Computed values

Si(110), with one H on each top Si atom, after adsorbing 2.4 HF per nm², 1.25 nm² cell | r²SCAN+rVV10 (remark: a rebuilt layer, which a real surface needn't reach; this method missed its lab check on level shifts) | shift of the vacuum level from the unmodified surface (against the potential deep in the slab) 0.48 eV
α-quartz SiO2(0001) with a geminal silanol density of 9.7 nm⁻², after 6.3 nm⁻² of surface OH was swapped for F, 1.44 nm² cell | r²SCAN+rVV10 | shift of the vacuum level from the unmodified surface (against the potential deep in the slab) 0.49 eV
pristine rutile TiO2(110) after substitution of 2 Br for each of 0.9 O/nm², 1.15 nm² cell | HSE06//r²SCAN+rVV10 (remark: a rebuilt layer, which a real surface needn't reach; sensitive to the slab's thickness) | shift of the vacuum level from the unmodified surface (against the potential deep in the slab) 0.39 eV
AlN(10-10), with one OH on each top Al and one H on each top N, after replacing 6.5 OH per nm² by Cl, 0.93 nm² cell | RPBE//r²SCAN+rVV10 (remark: the starting surface has a lower form) | shift of the vacuum level from the unmodified surface (against the potential deep in the slab) 1.52 eV
amorphous HfO2, initial OH coverage 6.7 nm⁻², adsorbed HCl amount 1.7 nm⁻², 1.20 nm² cell | HSE06//r²SCAN+rVV10 (remark: one patch of a glass that a learned potential made) | shift of the vacuum level from the unmodified surface (against the potential deep in the slab) 0.50 eV
reorganized amorphous Si3N4 surface with NH2 and NH terminations after HCl adsorption to a coverage of 1.7 nm⁻², 1.16 nm² cell | r²SCAN+rVV10 (remark: a rebuilt layer, which a real surface needn't reach; one patch of a glass that a learned potential made) | shift of the vacuum level from the unmodified surface (against the potential deep in the slab) 0.52 eV
4H-SiC(0001), with one H on each top Si atom, after adsorbing 8.1 H per nm², 0.98 nm² cell | rev-vdW-DF2//r²SCAN+rVV10 (remark: a rebuilt layer, which a real surface needn't reach; on the hexagonally stacked one of this polytype's two terraces; r2SCAN+rVV10 missed its lab check on level shifts) | shift of the vacuum level from the unmodified surface (against the potential deep in the slab) -0.42 eV
initially pristine α-Al2O3(0001) after substitution of 2 Br for each of 5.1 O atoms per nm², 1.37 nm² cell | RPBE//r²SCAN+rVV10 (remark: a rebuilt layer, which a real surface needn't reach) | shift of the vacuum level from the unmodified surface (against the potential deep in the slab) 3.12 eV
initially clean m-ZrO2(-111) with an adsorbed HF density of 0.8 × 10¹⁴ cm⁻², 1.33 nm² cell | rev-vdW-DF2//r²SCAN+rVV10 | shift of the vacuum level from the unmodified surface (against the potential deep in the slab) -0.09 eV
fluorinated bixbyite In2O3(111), with 3.4 bridging F per nm², after replacing 0.6 O per nm² by 2 F each, 1.78 nm² cell | r²SCAN+rVV10 | shift of the vacuum level from the unmodified surface (against the potential deep in the slab) 0.01 eV
initially bare Si0.5Ge0.5(100), with buckled dimers (p(2×2)), after adsorbing 6.5 F per nm², 1.23 nm² cell | HSE06//r²SCAN+rVV10 (remark: a rebuilt layer, which a real surface needn't reach; one random arrangement of the alloy; r2SCAN+rVV10 missed its lab check on level shifts) | shift of the vacuum level from the unmodified surface (against the potential deep in the slab) 0.94 eV
reconstructed hydroxylated hexagonal La2O3(0001) with OH groups after adsorption of 0.8 HCl/nm², 1.20 nm² cell | r²SCAN+rVV10 | shift of the vacuum level from the unmodified surface (against the potential deep in the slab) 0.98 eV